{"compound": "amorphous 1:3:2 indium-gallium-zinc oxide", "system": "Ga atom (bonded to 5 O; 3.87 Å from the defect) at interstitial H (charge +1; as a hydroxyl; nearest metals Zn at 2.4 Å, Zn at 2.5 Å, Ga at 2.6 Å, Zn at 2.7 Å and In at 2.7 Å)", "method": "LAK on r²SCAN geometries", "remark": "such values missed their lab check; a learned potential made the glass", "quadrupole coupling C_Q of ⁷¹Ga [MHz]": -19.8}